Computed values

bare Pt(111), one impact of a neutral 6.8 eV Xe atom, incident at 30° from the normal, on a line that passes 1.18 Å from Pt at the top and 1.58 Å from Pt at the top, slab at 0 K, depths below the host's highest atom, negative above it by r²SCAN molecular dynamics (remark: one trajectory, not a mean) -> ΔE_pot(t = 1.3 fs) -0.07 eV, ΔE_pot(t = 24 fs) -0.11 eV, ΔE_pot(t = 44.4 fs) -0.04 eV, ΔE_pot(t = 65.1 fs) 0.46 eV, ΔE_pot(t = 88.1 fs) 3.05 eV, ΔE_pot(t = 93.9 fs) 3.50 eV
clean Si0.5Ge0.5(100) with the p(2×2) buckled-dimer reconstruction, one impact of a neutral 25 eV Ar atom, incident along the normal, aimed at a point 0.1 Å from the middle of the widest gap between the top atoms, on a line that passes 0.51 Å from Ge 2.9 Å below the top and 1.52 Å from Ge 4.3 Å below the top, slab at 0 K, depths below the host's highest atom, negative above it by r²SCAN molecular dynamics (remark: one trajectory, not a mean) -> ΔE_pot(t = 39.6 fs) 15.57 eV, ΔE_pot(t = 43.7 fs) 12.54 eV, ΔE_pot(t = 66.9 fs) 8.82 eV, ΔE_pot(t = 107.3 fs) 11.49 eV, ΔE_pot(t = 142.5 fs) 14.02 eV, ΔE_pot(t = 165.4 fs) 13.30 eV